Calculated properties

Crystal & Case & Functional & Remark & Nuclear quadrupole coupling constant C_Q of ⁶⁷Zn [MHz] \\
\hline
a-InGaZnO$_{4}$ & Zn atom (bonded to 4 O at 1.90 to 2.14 Å), quenched structure 2, no defects & HSE06 on r2SCAN geometries & such values missed their lab check; a learned potential made the glass & -25.3 \\